Calculations on triclinic BaMgCo2O6 (P-1) with r²SCAN yield a maximum local magnetic moment of 0.78 μB, a magnetisation μ_0M of 0.00 T and an energetic preference for ferromagnetism over the lowest-lying alternative ordering of -8 meV per magnetic atom.